Simulation summary

With rVV10, we obtain for an ultrathin sheet of Sb6Se2Te7 (#8) (2 layers) (remark: doubtful) an EA of 4.64 eV.

With BEEF-vdW, we obtain for BiInCs2I6(10-10) surface (#148) (10.2 Å film) an EA of 4.21 eV.

Calculations on Ba4TeI4(110) surface (#12) (9.2 Å film) with BLYP yield an EA of 1.28 eV.

Calculations on MnNaRb2O4(010) surface (#11) (14.9 Å film) with PBEsol yield an EA of 2.59 eV.

Calculations on In2PAs(100) surface (#31) (10.6 Å film) with HISS yield an EA of 3.88 eV.

Calculations on TlKSe3(110) surface (#36) (12.0 Å film) with PBEsol yield an EA of 4.03 eV.

With HSE06, we obtain for CoBaTe2O8(100) surface (#12) (12.7 Å film) an EA of 4.62 eV.

With HISS, we obtain for CuLi4NCl2(100) surface (#71) (9.0 Å film) an EA of 2.57 eV.

Calculations on In2Zn2O5(11-20) surface (#160) (3.4 Å film) with r2SCAN yield an EA of 4.49 eV.

With PBEsol, we obtain for an ultrathin sheet of Ga2In2Se3Te (remark: doubtful) an EA of 4.44 eV.

Calculations on BiMgRb(100) surface (#129) (9.9 Å film) with revTPSS yield an EA of 2.61 eV.

With WC, we obtain for YLiS2(101) surface (#141) (9.7 Å film) an EA of 3.33 eV.

With PBEsol, we obtain for TlAg2AsS4(010) surface (#23) (10.1 Å film) an EA of 4.40 eV.

With MS2, we obtain for Al2GaAs3(010) surface (#31) (12.1 Å film) an EA of 4.15 eV.

With HSE06, we obtain for an ultrathin sheet of GeAsSe an EA of 3.85 eV.

Calculations on the (010) surface of Ca6SeTe5 (C2/m) (6.6 Å film) with HSE06 yield an EA of 2.76 eV.

Calculations on the (010) surface of lithium azide (LiN3) (C2/m) (8.2 Å film) with HISS yield an EA of 1.34 eV.

Calculations on an ultrathin sheet of Zr2HfS3Se3 (#146) (2 layers) with HISS+SOC (remark: doubtful) yield an EA of 5.06 eV.

Calculations on the (11-20) surface of SrCuAs (P-6m2) (4.2 Å film) with HSE06 (remark: doubtful: this k-mesh is coarse for a metal) yield an EA of 2.45 eV.

Calculations on BiHgBaRb(110) surface (#216) (8.9 Å film) with r2SCAN yield an EA of 2.35 eV.

With PBEsol+D3(BJ), we obtain for an ultrathin sheet of SnTeS4 (#10) (2 layers) an EA of 5.19 eV.

Calculations on SmKS2(11-20) surface (#166) (4.1 Å film) with v2-sregTM yield an EA of 4.25 eV.

Calculations on NiSiO3(001) surface (#15) (4.9 Å film) with r2SCAN (remark: doubtful: the cells may differ in a second way, such as a distortion that only some of them made, so their differences needn't come from the stated change) yield an EA of 5.14 eV.

Calculations on ZnCdBeTe3(11-20) surface (#156) (4.3 Å film) with WC yield an EA of 3.17 eV.